Simulation summary

| formula | symmetry | case | method | remark | result |
|---|---|---|---|---|---|
| β-silicon carbide | - | O-N pair (O(C)–N(C)) | HSE06 hybrid DFT | - | total magnetic moment in charge state +3 0 μ_B; total magnetic moment in charge state +2 1 μ_B; total magnetic moment in charge state +1 0 μ_B |
| bixbyite In2O3 | Ia-3 | vacancy of O next to interstitial H | HSE06 hybrid DFT | the atom fills the vacancy | total magnetic moment in charge state +1 0 μ_B |
| cassiterite (stannic oxide) | - | Sn vacancy defect | HSE06 hybrid DFT | v_Sn(-4) may not be converged; v_Sn can rearrange into a lower defect | total magnetic moment in charge state -4 0 μ_B |
| gallium(III) nitride (GaN) | - | vacancy-Mg pair (v(Ga)–Mg(Ga)) | HSE06 hybrid DFT | Mg_Ga–v_Ga can rearrange into a lower defect; another spin is within 0.1 eV | total magnetic moment in charge state -1 3 μ_B |
| alpha-SnO | P4/nmm | N on O's site next to Y on Sn's site | HSE06 hybrid DFT | N_O–Y_Sn(0) has rearranged away from the named sites | total magnetic moment in charge state 0 0 μ_B |
| 2H-molybdenum(IV) sulfide | P63/mmc, No. 194 | P-F pair (P(S)–F(S)) | HSE06 hybrid DFT | - | total magnetic moment in charge state 0 0 μ_B; total magnetic moment in charge state -1 1 μ_B |
| monoclinic hafnium dioxide | - | vacancy-Mg pair (v(O)–Mg(Hf)) | HSE06 hybrid DFT | - | total magnetic moment in charge state 0 0 μ_B; total magnetic moment in charge state -1 1 μ_B; total magnetic moment in charge state -2 0 μ_B |
| ZrSiO4 | I41/amd | N on O's site next to P on Si's site | HSE06 hybrid DFT | the host may rearrange around N_O–P_Si(+3) | total magnetic moment in charge state +3 1 μ_B |